DFT-r2SCAN run on Hf0.5Zr0.5O2 (Pca2₁), (011) layer under equibiaxial strain of +3%, one Hf16Zr16O64 special quasi-random cell, domain-wall-free polarization reversal through the tetragonal phase (remark: not checked against measurements; the tetragonal structure is distorted) finished: ½ΔP on switching, c-axis component = 40.1 μC cm⁻²
DFT (LDA) run on wurtzite ZnO with Al on 4.17% of the cation sites and compensating vacancies on 2.08% of the cation sites, stress-free, one quasi-random Zn45Al2O48 cell, uniform polarization reversal through the layered hexagonal structure finished: ½ΔP on switching, c-axis component = 88.2 μC cm⁻²
DFT (LDA) run on wurtzite AlN with Y on 25% of the cation sites, with the dopants filling adjacent basal planes in turn, stress-free, Al36Y12N48 cell, uniform polarization reversal through the layered hexagonal structure finished: ½ΔP on switching, c-axis component = 121.2 μC cm⁻²